Q: What does transition-state theory on ωB97M-V//r2SCAN+rVV10 give for the ligand transfer F* + AlCl(CH3)2 → Cl* + AlF(CH3)2, which hands Cl to a top Si atom (originally bonded to 3 O and 1 F) on amorphous SiO2 with 4.1 F per nm² (1.45 nm² cell) (remark: r2SCAN+rVV10 missed its lab check on barriers; a higher saddle may lie on the way; one patch of a glass that a learned potential made; the products lie above the transition state)?
A: The log10 of the rate of crossing the barrier in s⁻¹ (from the gas at 1 Torr, per free site, 150 °C) is -4.0, the log10 of the rate of crossing the barrier in s⁻¹ (from the gas at 1 Torr, per free site, 250 °C) is -3.3, the log10 of the rate of crossing the barrier in s⁻¹ (from the gas at 1 Torr, per free site, 350 °C) is -2.7, the log10 of the rate constant of crossing the barrier in s⁻¹ (from the adsorbed state, 150 °C) is -1.1, the log10 of the rate constant of crossing the barrier in s⁻¹ (from the adsorbed state, 250 °C) is 1.4 and the log10 of the rate constant of crossing the barrier in s⁻¹ (from the adsorbed state, 350 °C) is 3.1.

Q: What does transition-state theory on RPBE//r2SCAN+rVV10 give for the reaction Ge2H6(g) → Ge2H5* + H* (dissociative adsorption) at two top atoms that surface each other across a trough (bare Si and bare Si) on otherwise H-passivated Si(110) surface (A = 1.25 nm² per surface cell) (remark: r2SCAN+rVV10 missed its lab check on barriers; a barrierless path may exist)?
A: The log10 of the rate of crossing the barrier in s⁻¹ (from the gas at 1 Torr, per free site, 400 °C) is -1.1, the log10 of the rate of crossing the barrier in s⁻¹ (from the gas at 1 Torr, per free site, 600 °C) is -0.5, the log10 of the rate of crossing the barrier in s⁻¹ (from the gas at 1 Torr, per free site, 800 °C) is -0.1 and the log10 of the rate of crossing the barrier in s⁻¹ (from the gas at 1 Torr, per free site, 1000 °C) is 0.3.